crystal & space group & case & experiment & functional & result \\
\hline
rhombohedral C$_{2}$Mo$_{2}$Ti & #166 & - & - & r²SCAN & formation enthalpy -0.47 eV atom⁻¹ \\
triclinic CaLi$_{3}$O$_{5}$Sb & #2 & - & - & r²SCAN & theoretical density 4.10 g/cm^3; E$_{compound}$ − E$_{competing}$ phases 1 meV/atom; E$_{coh}$ 4.60 eV atom⁻¹ \\
cubic AlNiTa & #216 & - & - & r²SCAN & formation enthalpy -0.38 eV atom⁻¹ \\
monoclinic Bi$_{2}$Cs$_{3}$NbO$_{12}$V$_{2}$ & #9 & - & - & G0W0 from r²SCAN (with r²SCAN's spin-orbit coupling added) & calculated minimum direct band gap (G0W0+SOC) 5.02 eV; calculated E$_{g}$,dir − E$_{g}$ (G0W0+SOC) 0.02 eV \\
hexagonal O$_{3}$W & #176 & - & O3W (P21/c): smallest direct gap 3.5 eV (direct optical gap, photoelectrochemical), density 7.16 g/cm³ (crystalline, approximate) & HSE & calculated minimum vertical gap between the valence and conduction bands 4.99 eV; theoretical density 6.18 g/cm^3; E$_{compound}$ − E$_{competing}$ phases 126 meV/atom \\
Y3Al3Cr2O12 & Ia-3d & - & - & HSE & calculated energy gap 4.97 eV \\
tetragonal Mn$_{5}$S$_{8}$Sc$_{2}$ & #139 & - & - & r²SCAN & theoretical density 3.74 g/cm^3; E$_{compound}$ − E$_{competing}$ phases 91 meV/atom; E$_{coh}$ 4.58 eV atom⁻¹ \\
Sc2MgAl5 & P4/mmm & - & - & r²SCAN+rVV10 & cell volume per atom 17.7 Å^3/atom \\
CsAgSiTe3 & P2221 & - & - & HSE & calculated energy gap 1.68 eV \\
Cu2WO4 & I41/amd & - & - & r²SCAN+U & theoretical density 6.11 g/cm^3; E$_{compound}$ − E$_{competing}$ phases 110 meV/atom \\
monoclinic ordered ZnI$_{0.5}$Br$_{2.5}$ & #5 & (110) surface plane & - & r²SCAN & surface formation energy 0.17 J/m^2 \\
Hf3O2 & R-3c & spin-orbit: if heavy & - & the Boltzmann equation for a metal (on r²SCAN's electron-phonon coupling, with PBEsol's spin-orbit correction) & phonon-limited electrical resistivity at 300 K (r2SCAN, including any spin-orbit correction) 60.27 μΩ cm; minimum over directions of the phonon-limited resistivity ρ at 300 K (r2SCAN, with SOC correction if any) 43.24 μΩ cm; maximum-to-minimum directional resistivity ratio from r2SCAN with any spin-orbit coupling correction 1.74; r2SCAN electron mean free path at 300 K, including any spin-orbit correction 10.4 nm; electron momentum relaxation time at 300 K (Drude model) 23.1 fs; line resistivity at 8 nm linewidth and 300 K (square cross-section, r2SCAN with any spin-orbit coupling correction) 78.7 μΩ cm \\
tetragonal ordered Hg$_{0.5}$Cd$_{0.5}$S & #115 & temperature: 300, grain: 50 & - & Boltzmann equation in PET-MAD, on a structure that the potential relaxed and DFT didn't & orientationally averaged κ$_{ph}$ at T = 300 K from the BTE with MLIP force constants 0.89 W/(m·K); lattice contribution to the thermal conductivity at 300 K, maximum over all directions (Boltzmann transport, machine-learnt potential) 1.01 W/(m·K); min. principal κ$_{L}$ (300 K, BTE, MLIP) 0.66 W/(m·K); ratio of maximum to minimum directional lattice thermal conductivity at 300 K from the Boltzmann transport equation with a machine learning interatomic potential 1.53; average isotopically pure lattice thermal conductivity at 300 K (BTE, machine-learning potential) 0.90 W/(m·K); phonon ⟨Γ/ω⟩ at 300 K (MLIP, BTE) 7.31 % \\
monoclinic Bi$_{2}$CaO$_{9}$Ta$_{2}$ & #12 & - & - & BSE on r²SCAN & oxygen K-edge XANES linear dichroic signal 1.25 Mb; Bethe-Salpeter exciton binding energy E$_{b}$ of the first O 1s absorption peak -0.4 eV \\
tetragonal AsB$_{2}$P & #122 & - & - & DD-r²SCANH with spin-orbit coupling & calculated energy gap 1.87 eV \\
Au3AsS3 & P-43m & - & - & r²SCAN+rVV10 & theoretical density 5.84 g/cm^3; E$_{compound}$ − E$_{competing}$ phases 81 meV/atom; E$_{coh}$ 3.42 eV atom⁻¹ \\